{"compound": "Cs2AuI5", "space_group": "I4mm", "system": "(100) surface", "method": "band alignment in G0W0 (on r²SCAN's bands)", "remark": "about 1.2 eV more on a face of like energy", "electron barrier height Φ_e from silicon at the most stable surface calculated with G0W0 [eV]": -0.34}